First-principles data

r²SCAN+rVV10 gives a C atom (bonded to 3 H, and to Ir of the surface) of intact adsorbed CH3 on uncovered (111) face of iridium (adsorbate coverage of 0.98 per nm²) a d_C-H of 1.09 angstrom, a r(C_ads–Ir_surf) of 2.11 angstrom and a height z (z = 0 at the top heavy atom of the adsorbate-free surface) of 2.2 angstrom.